Formula	Space group	Case	Functional	Average displacement of first-nearest-neighbor atoms away from the defect site [Å]	Largest atomic shift in the host crystal [Å]
SnY8Sb3Te4	R-3m	neutral yttrium-site vacancy (VY) (next to 3 Sb and 3 Te), 32-atom host supercell	r²SCAN	-0.022	0.065
strontium cobalt zinc phosphide SrCoZnP	P4/nmm	neutral phosphorus-site vacancy (VP), 32-atom host supercell	r²SCAN	0.103	0.105